Computed values

formula & space group & theory & volume [Å³ per atom] \\
\hline
KHg(CN)2I & Cmcm & r2SCAN+rVV10 & 23.9 \\